DFT results

Q: What does r²SCAN+rVV10 give for the (100) surface of VTlO3 (No. 57)?
A: The surface energy γ is 0.4 J/m^2.

Task: estimate the r2SCAN result for the (100) surface of CdKGeAs2 (No. 2).
Answer: ionisation energy 2.7 eV

Q: What does r2SCAN give for VScO3 (No. 73)?
A: The crystallographic density Dx is 4.31 g cm⁻³, the energy above the lowest-energy combination of other phases is 25 meV/atom and the cohesion energy is 6.66 eV atom⁻¹.

Q: What does HSEsol give for GaBi7Ag8K8Cl40 (No. 2)?
A: The atomic volume is 30 A^3/atom.

Q: What does DD-r²SCANH with spin-orbit coupling give for SnMgCu2S4 (No. 31)?
A: The difference between the lowest direct and fundamental band gaps (E_dir − Eg) in DD-r2SCANH is 0.00 eV.

Experimentally, SrO (Fm-3m) has a density of 5.1 g/cm³ (cubic, 298 K) and a cohesive energy of 240 kcal/mol.
Task: estimate the r²SCAN+rVV10 result for rock-salt SrO (Fm-3m).
Answer: crystallographic density Dx 5.07 g cm⁻³, energy above the lowest-energy combination of other phases -847 meV/atom and cohesion energy 5.44 eV atom⁻¹

Q: What does r2SCAN give for Mg2Sc6O (No. 225)?
A: The bulk modulus B is 65 GPa.

Task: estimate the r2SCAN result for the (102) surface of BeCo2 (No. 139).
Answer: E_vac − EF 4.9 eV

Q: What does r2SCAN give for Mn5Cu3Li4O16 (No. 8)?
A: The atomic volume is 9 A^3/atom.

Task: estimate the r²SCAN+rVV10 result for Ti2Ca2BaO7 (No. 139).
Answer: crystallographic density Dx 4.70 g cm⁻³, energy above the lowest-energy combination of other phases 26 meV/atom and cohesion energy 6.46 eV atom⁻¹

Task: estimate the HSE06 result for V2TlSbO8 (No. 62).
Answer: theoretical band gap Eg 4.4 eV

Q: What does r2SCAN give for the (112) surface of AuRh3La4 (No. 25)?
A: The surface energy γ is 0.9 J/m^2.

Task: estimate the r²SCAN+rVV10 result for CsK2HoP2O8 (No. 164).
Answer: crystallographic density Dx 4.36 g cm⁻³ and energy above the lowest-energy combination of other phases -2 meV/atom

Task: estimate the r2SCAN result for Au6YSi2 (No. 123).
Answer: net magnetic moment μ 0.0 Bohr magnetons per atom

Q: What does r²SCAN+rVV10 give for BaIrGa3 (Imma)?
A: The atomic volume is 22 A^3/atom.

Q: What does r2SCAN give for Tl3F5 (Pnma)?
A: The separation between the STH level and the top of the valence band is 2.04 eV and the self-trapping energy of the hole polaron is 0.921 eV.

Task: estimate the r²SCAN+rVV10 result for Sn3PbTe4 (No. 221).
Answer: atomic volume 32 A^3/atom

Task: estimate the r2SCAN result for the (10-10) surface of V4GaGeC2 (P-6m2) (slab: large).
Answer: ΔE_ads(NH) at the r²SCAN level -0.71 eV, ΔE_ads(NH2) at the r²SCAN level -0.49 eV and ΔEad(NH) − ΔEad(NH2) from DFT with r²SCAN -0.22 eV

Q: What does r2SCAN give for the (21-31) surface of Co4Ga3Ge (R3)?
A: The surface energy γ is 1.6 J/m^2.

Task: estimate the r2SCAN result for ErNiAl (P-62m) (remark: 4f levels left out).
Answer: theoretical band gap Eg 0.0 eV

Task: estimate the the study of a defect (r²SCAN+rVV10, against HSE06's band edges) result for an Ag_Ge center in Ge2As2Se5 (No. 164).
Answer: mid-gap defect formation energy in the most favourable chemical-potential limit -0.82 eV and defect formation energy E_f (most stable site, EF at mid-gap, growth conditions favoring the defect) -0.82 eV

Q: What does r2SCAN give for Al5U (No. 65)?
A: The net magnetic moment μ is 0.0 Bohr magnetons per atom.

Task: estimate the r²SCAN+rVV10 result for PbSnB2O6 (No. 148).
Answer: net magnetic moment μ 0.0 Bohr magnetons per atom

Task: estimate the r²SCANh result for AuCu15Ba16O24 (No. 8).
Answer: net magnetic moment μ 0.0 Bohr magnetons per atom

Task: estimate the r²SCAN+U result for Cu16ScIn7O32 (C2).
Answer: net magnetic moment μ 0.0 Bohr magnetons per atom

Task: estimate the r2SCAN result for δ′-LiAl3 (Pm-3m).
Answer: atomic volume 16 A^3/atom

Q: What does r2SCAN give for Sr2InNbO6 (I4/m)?
A: The E_form is -2.9 eV atom⁻¹.

Task: estimate the r2SCAN result for the (100) surface of Zn7Y16PbS32 (No. 215).
Answer: ionisation energy 5.6 eV

Task: estimate the r2SCAN result for the (001) surface of ordered Mg0.75Zn0.25Te (No. 121).
Answer: surface energy γ 0.5 J/m^2

Q: What does r2SCAN give for SrPbGeO5 (P-1)?
A: The crystallographic density Dx is 6.47 g cm⁻³ and the cohesion energy is 4.79 eV atom⁻¹.

Task: estimate the RPBE result for the (113) surface of CuCoCe2Ge4 (No. 38).
Answer: adsorption energy of intact CO2 (RPBE) -0.55 eV

In experiments on KNbO3 (orthorhombic, Amm2), the density is 4.621 g/cm³ (single crystal).
Q: What does r2SCAN give for rhombohedral KNbO3 (R3m)?
A: The crystallographic density Dx is 4.60 g cm⁻³, the energy above the lowest-energy combination of other phases is -65 meV/atom and the cohesion energy is 5.92 eV atom⁻¹.